Simulation summary

rhombohedral SrBi2O4 (space group R-3m, no. 166), lead on the bismuth site, substituted fraction x = 1/8 by HSE06+D3(BJ) (remark: doubtful: it includes the strain energy of another functional's geometry) → ΔE_sub 1.4 eV
SnGe5Se5Te (space group P3m1), neutral Sn vacancy, 48-atom cell, from the pure elements by hybrid DFT (HSE06) (remark: doubtful: it includes the strain energy of another functional's geometry) → defect formation enthalpy ΔHf 0.1 eV
In2GeS (space group I-42d), (110) surface, 8.5 Å film by hybrid DFT (HSE06) → calculated band gap 1.4 eV
monoclinic InGa2As2Sb (space group Cm, no. 8), neutral hydrogen interstitial, 36 atoms per supercell, pure elements as reference by DFT (r2SCAN) → defect formation enthalpy ΔHf 1.7 eV